Computed values

Q: What does Boltzmann equation in PET-MAD, on a structure that the potential relaxed and DFT didn't give for TlYTe4 (I4/mcm) (temperature: 300)?
A: The relative coherence contribution to the lattice thermal conductivity at 300 K (BTE, machine-learned potential) is 16.74 %, the proportion of heat-carrying phonon scattering due to 4-phonon interactions at 300 K (Peierls-Boltzmann equation, machine-learning force field) is 18.3 %, the Λ50 at 300 K (phonon BTE, MLIP) is 7.5 nm, the 300 K lattice thermal conductivity (LTC) along a from the Peierls–Boltzmann equation using a machine-learned potential is 0.70 W/(m K), the MLIP-BTE κl ∥ b at 300 K is 0.70 W/(m K) and the MLIP-based BTE lattice thermal conductivity along c at 300 K is 0.23 W/(m K).

Q: What does Boltzmann equation in PET-MAD, on a structure that the potential relaxed and DFT didn't give for RbAgCdTe2 (Pnma) (temperature: 300)?
A: The relative coherence contribution to the lattice thermal conductivity at 300 K (BTE, machine-learned potential) is 25.22 %, the proportion of heat-carrying phonon scattering due to 4-phonon interactions at 300 K (Peierls-Boltzmann equation, machine-learning force field) is 14.5 %, the Λ50 at 300 K (phonon BTE, MLIP) is 9.4 nm, the 300 K lattice thermal conductivity (LTC) along a from the Peierls–Boltzmann equation using a machine-learned potential is 0.38 W/(m K), the MLIP-BTE κl ∥ b at 300 K is 0.50 W/(m K) and the MLIP-based BTE lattice thermal conductivity along c at 300 K is 0.40 W/(m K).

Q: What does Boltzmann equation in PET-MAD, on a structure that the potential relaxed and DFT didn't give for Cu2Pt4SiB2S10 (C222) (temperature: 300)?
A: The relative coherence contribution to the lattice thermal conductivity at 300 K (BTE, machine-learned potential) is 1.28 %, the proportion of heat-carrying phonon scattering due to 4-phonon interactions at 300 K (Peierls-Boltzmann equation, machine-learning force field) is 6.2 %, the Λ50 at 300 K (phonon BTE, MLIP) is 149.6 nm, the 300 K lattice thermal conductivity (LTC) along a from the Peierls–Boltzmann equation using a machine-learned potential is 13.28 W/(m K), the MLIP-BTE κl ∥ b at 300 K is 7.39 W/(m K) and the MLIP-based BTE lattice thermal conductivity along c at 300 K is 16.13 W/(m K).

Task: estimate the Boltzmann equation in PET-OMat, on a structure that the potential relaxed and DFT didn't result for Fe3InO6 (Ia-3) (temperature: 300, grain: 50).
Answer: relative coherence contribution to the lattice thermal conductivity at 300 K (BTE, machine-learned potential) 15.74 %, proportion of heat-carrying phonon scattering due to 4-phonon interactions at 300 K (Peierls-Boltzmann equation, machine-learning force field) 3.8 %, Λ50 at 300 K (phonon BTE, MLIP) 74.6 nm, 300 K lattice thermal conductivity (LTC) along a from the Peierls–Boltzmann equation using a machine-learned potential 6.45 W/(m K), MLIP-BTE κl ∥ b at 300 K 6.45 W/(m K) and MLIP-based BTE lattice thermal conductivity along c at 300 K 6.45 W/(m K)

Q: What does Boltzmann equation in PET-MAD, on a structure that the potential relaxed and DFT didn't give for ZnGa2SiSb4 (I-4) (temperature: 300)?
A: The relative coherence contribution to the lattice thermal conductivity at 300 K (BTE, machine-learned potential) is 0.31 %, the proportion of heat-carrying phonon scattering due to 4-phonon interactions at 300 K (Peierls-Boltzmann equation, machine-learning force field) is 13.8 %, the Λ50 at 300 K (phonon BTE, MLIP) is 818.5 nm, the 300 K lattice thermal conductivity (LTC) along a from the Peierls–Boltzmann equation using a machine-learned potential is 29.83 W/(m K), the MLIP-BTE κl ∥ b at 300 K is 29.83 W/(m K) and the MLIP-based BTE lattice thermal conductivity along c at 300 K is 26.66 W/(m K).

Q: What does Boltzmann equation in PET-MAD, on a structure that the potential relaxed and DFT didn't give for LuCuO3 (Pnma) (temperature: 300)?
A: The relative coherence contribution to the lattice thermal conductivity at 300 K (BTE, machine-learned potential) is 3.21 %, the proportion of heat-carrying phonon scattering due to 4-phonon interactions at 300 K (Peierls-Boltzmann equation, machine-learning force field) is 4.6 %, the Λ50 at 300 K (phonon BTE, MLIP) is 24.1 nm, the 300 K lattice thermal conductivity (LTC) along a from the Peierls–Boltzmann equation using a machine-learned potential is 4.92 W/(m K), the MLIP-BTE κl ∥ b at 300 K is 10.04 W/(m K) and the MLIP-based BTE lattice thermal conductivity along c at 300 K is 9.34 W/(m K).

Task: estimate the Boltzmann equation in PET-MAD, on a structure that the potential relaxed and DFT didn't result for ZnGa2GeN4 (I-42m) (temperature: 300).
Answer: relative coherence contribution to the lattice thermal conductivity at 300 K (BTE, machine-learned potential) 0.30 %, proportion of heat-carrying phonon scattering due to 4-phonon interactions at 300 K (Peierls-Boltzmann equation, machine-learning force field) 3.3 %, Λ50 at 300 K (phonon BTE, MLIP) 319.8 nm, 300 K lattice thermal conductivity (LTC) along a from the Peierls–Boltzmann equation using a machine-learned potential 89.73 W/(m K), MLIP-BTE κl ∥ b at 300 K 89.73 W/(m K) and MLIP-based BTE lattice thermal conductivity along c at 300 K 89.85 W/(m K)

Task: estimate the Boltzmann equation in PET-MAD, on a structure that the potential relaxed and DFT didn't result for LuSbS3 (Pnma) (temperature: 300).
Answer: relative coherence contribution to the lattice thermal conductivity at 300 K (BTE, machine-learned potential) 3.66 %, proportion of heat-carrying phonon scattering due to 4-phonon interactions at 300 K (Peierls-Boltzmann equation, machine-learning force field) 8.6 %, Λ50 at 300 K (phonon BTE, MLIP) 43.3 nm, 300 K lattice thermal conductivity (LTC) along a from the Peierls–Boltzmann equation using a machine-learned potential 1.71 W/(m K), MLIP-BTE κl ∥ b at 300 K 6.51 W/(m K) and MLIP-based BTE lattice thermal conductivity along c at 300 K 1.23 W/(m K)

Task: estimate the Boltzmann equation in PET-MAD, on a structure that the potential relaxed and DFT didn't result for zinc tin nitride (P-4m2) (temperature: 300, grain: 20).
Answer: relative coherence contribution to the lattice thermal conductivity at 300 K (BTE, machine-learned potential) 0.13 %, proportion of heat-carrying phonon scattering due to 4-phonon interactions at 300 K (Peierls-Boltzmann equation, machine-learning force field) 5.2 %, Λ50 at 300 K (phonon BTE, MLIP) 163.1 nm, 300 K lattice thermal conductivity (LTC) along a from the Peierls–Boltzmann equation using a machine-learned potential 66.19 W/(m K), MLIP-BTE κl ∥ b at 300 K 66.19 W/(m K) and MLIP-based BTE lattice thermal conductivity along c at 300 K 54.44 W/(m K)

Task: estimate the Boltzmann equation in PET-OMat, on a structure that the potential relaxed and DFT didn't result for BaZr4V6O15 (Im-3m) (temperature: 300).
Answer: relative coherence contribution to the lattice thermal conductivity at 300 K (BTE, machine-learned potential) 11.46 %, proportion of heat-carrying phonon scattering due to 4-phonon interactions at 300 K (Peierls-Boltzmann equation, machine-learning force field) 5.4 %, Λ50 at 300 K (phonon BTE, MLIP) 11.1 nm, 300 K lattice thermal conductivity (LTC) along a from the Peierls–Boltzmann equation using a machine-learned potential 5.91 W/(m K), MLIP-BTE κl ∥ b at 300 K 5.91 W/(m K) and MLIP-based BTE lattice thermal conductivity along c at 300 K 5.91 W/(m K)

Q: What does Boltzmann equation in PET-MAD, on a structure that the potential relaxed and DFT didn't give for BeAlSiO3N (R-3) (temperature: 300, grain: 20)?
A: The relative coherence contribution to the lattice thermal conductivity at 300 K (BTE, machine-learned potential) is 3.00 %, the proportion of heat-carrying phonon scattering due to 4-phonon interactions at 300 K (Peierls-Boltzmann equation, machine-learning force field) is 2.0 %, the Λ50 at 300 K (phonon BTE, MLIP) is 110.8 nm, the 300 K lattice thermal conductivity (LTC) along a from the Peierls–Boltzmann equation using a machine-learned potential is 24.27 W/(m K), the MLIP-BTE κl ∥ b at 300 K is 24.27 W/(m K) and the MLIP-based BTE lattice thermal conductivity along c at 300 K is 38.06 W/(m K).

Task: estimate the Boltzmann equation in PET-MAD, on a structure that the potential relaxed and DFT didn't result for LiNi3CoO8 (R-3m) (temperature: 300).
Answer: relative coherence contribution to the lattice thermal conductivity at 300 K (BTE, machine-learned potential) 5.27 %, proportion of heat-carrying phonon scattering due to 4-phonon interactions at 300 K (Peierls-Boltzmann equation, machine-learning force field) 10.9 %, Λ50 at 300 K (phonon BTE, MLIP) 47.8 nm, 300 K lattice thermal conductivity (LTC) along a from the Peierls–Boltzmann equation using a machine-learned potential 36.26 W/(m K), MLIP-BTE κl ∥ b at 300 K 36.26 W/(m K) and MLIP-based BTE lattice thermal conductivity along c at 300 K 0.60 W/(m K)